r2SCAN ΔSCF on r2SCAN+rVV10 geometries run on hydroxyl-covered hexagonal La2O3(0001) bearing 10.0 OH groups per square nanometer, surface O atom (bonded to H and 2 La, and to Al of the adsorbate; 0.2 Å above the adsorbate-free surface's top heavy atom) beside the adsorbed product of the step O-H* + AlCl3 → O-AlCl2* + HCl, at a coverage of 0.83/nm² (remark: its lab check passed, but had no case like this; one of several forms of this termination; the surface is metastable, as it has a lower form; the product may have lower forms; a little less sure, as it converged slowly) finished: O 1s core ionization energy (relative to the vacuum level of the surface with no adsorbate, calibrated using one experimental peak) = 535.83 eV
HSE06 ΔSCF on r2SCAN+rVV10 geometries run on aminated monoclinic HfO2(001), with 3.8 bridging NH2 and 3.8 bridging OH per nm², surface O atom (bonded to 2 Hf, and to Si of the adsorbate; accepting an H bond from O; 0.3 Å below the adsorbate-free surface's top heavy atom) beside intact adsorbed SiF4, coverage 0.95 per nm² (remark: its lab check passed, but had no case like this; the surface is metastable, as it has a lower form) finished: O 1s core ionization energy (relative to the vacuum level of the surface with no adsorbate, calibrated using one experimental peak) = 535.78 eV, O 1s BE shift from the substrate signal = 1.09 eV
PBEsol ΔSCF on r2SCAN+rVV10 geometries run on (OH + H)/Ge(100)-(2×1) (one pair per dimer, all OH on one side of the row), surface O atom (bonded to Ge, and to Si of the adsorbate; level with the adsorbate-free surface's top heavy atom) beside the adsorbed product of the step O-H* + Si2Cl6 → O-Si(SiCl3)Cl2* + HCl (SiCl3 = trichlorosilyl), at a coverage of 0.78/nm² (remark: its lab check passed, but had no case like this; the product may have lower forms) finished: O 1s core ionization energy (relative to the vacuum level of the surface with no adsorbate, calibrated using one experimental peak) = 536.09 eV
HSE06 ΔSCF on r2SCAN+rVV10 geometries run on α-cristobalite SiO2(101) with 4.9 single silanols per nm², surface O atom (bonded to H and Si, and to Hf of the adsorbate; donating an H bond to O; level with the adsorbate-free surface's top heavy atom) beside the adsorbed product of the step O-HfCl3* + H → O-HfCl2* + HCl (earlier: HfCl4 binds at O-H and loses Cl as HCl), coverage 0.61 per nm² (remark: its lab check passed, but had no case like this; the product may have lower forms) finished: O 1s core ionization energy (relative to the vacuum level of the surface with no adsorbate, calibrated using one experimental peak) = 539.42 eV, O 1s BE shift from the substrate signal = 1.47 eV
HSE06 ΔSCF on r2SCAN+rVV10 geometries run on hydroxylated anatase TiO2(001), with 4.7 terminal OH per nm², surface O atom (bonded to H and Ti, and to Ti of the adsorbate; donating an H bond to O; 0.3 Å above the adsorbate-free surface's top heavy atom) beside the adsorbed product of the step O-Ti(OtBu)3* + H2O → O-Ti(OH)(OtBu)2* + tBuOH (earlier: Ti(OtBu)4 binds at O-H and loses OtBu as tBuOH), coverage 0.78 per nm² (remark: its lab check passed, but had no case like this; the real surface's full reconstruction is left out; the product may have lower forms) finished: O 1s core ionization energy (relative to the vacuum level of the surface with no adsorbate, calibrated using one experimental peak) = 536.99 eV, O 1s BE shift from the substrate signal = 1.24 eV
PBEsol ΔSCF on r2SCAN+rVV10 geometries run on Al2O3 (amorphous, bare surface), surface O atom (bonded to 3 Al; 2.8 Å below the adsorbate-free surface's top heavy atom) beside intact adsorbed pyridine, at a coverage of 0.90/nm² (remark: one small patch, and a learned potential made the glass; a bond of the surface opens) finished: O 1s core ionization energy (relative to the vacuum level of the surface with no adsorbate, calibrated using one experimental peak) = 536.47 eV, O 1s BE shift from the substrate signal = -0.42 eV
PBEsol ΔSCF on r2SCAN+rVV10 geometries run on Ir(111), with a quarter layer of O in fcc hollows (2×2), O atom (bonded to H and Si, and to Ir of the surface; donating an H bond to O) of intact adsorbed SiMe3(OH), coverage 0.98 per nm² (remark: its lab check passed, but had no case like this) finished: binding energy of the O 1s photoemission line (zero at the Fermi level, calibrated using one measured line) = 532.15 eV
r2SCAN ΔSCF on r2SCAN+rVV10 geometries run on hydroxylated monoclinic ZrO2(-111), with 4.5 bridging OH per nm², O atom (bonded to N, and to Zr of the surface) of intact adsorbed N2O, coverage 0.75 per nm² (remark: its lab check passed, but had no case like this; less sure, as electrons probably drifted into a level that the hole pulls down) finished: O 1s core ionization energy (relative to the vacuum level of the surface with no adsorbate, calibrated using one experimental peak) = 540.52 eV, O 1s BE shift from the substrate signal = 5.86 eV, core-hole screening contribution to the O 1s BE shift relative to the substrate signal = 1.86 eV
HSE06 ΔSCF on r2SCAN+rVV10 geometries run on hydroxylated (111) surface of bixbyite-type In2O3 with a bridging OH coverage of 3.4 nm⁻², surface O atom (bonded to Mo of the adsorbate; 3.5 Å above the adsorbate-free surface's top heavy atom) beside reacted MoF6 (split into F5MoO (with O from the slab, on In) and F (on In)), at a coverage of 0.56/nm² (remark: its lab check passed, but had no case like this; other products may be lower; less sure, as electrons probably drifted into a level that the hole pulls down) finished: O 1s core ionization energy (relative to the vacuum level of the surface with no adsorbate, calibrated using one experimental peak) = 536.81 eV, O 1s BE shift from the substrate signal = 2.98 eV
r2SCAN ΔSCF on r2SCAN+rVV10 geometries run on a-InGaZnO4 functionalized with OH at 6.9 groups/nm², surface O atom (bonded to 2 Ga, and to Sn of the adsorbate; 1.6 Å below the adsorbate-free surface's top heavy atom) beside the adsorbed product of the step O-Sn(NMe2)3* + H2O → O-Sn(NMe2)2(OH)* + HNMe2 (earlier: Sn(NMe2)4 binds at O-H and loses NMe2 as HNMe2), at a coverage of 0.86/nm² (remark: its lab check passed, but had no case like this; one small patch, and a learned potential made the glass; the surface is metastable, as it has a lower form; the product may have lower forms) finished: O 1s core ionization energy (relative to the vacuum level of the surface with no adsorbate, calibrated using one experimental peak) = 535.16 eV, O 1s BE shift from the substrate signal = 0.61 eV, initial-state term of ΔEB(O 1s) relative to the substrate line = 0.20 eV, core-hole screening contribution to the O 1s BE shift relative to the substrate signal = 0.41 eV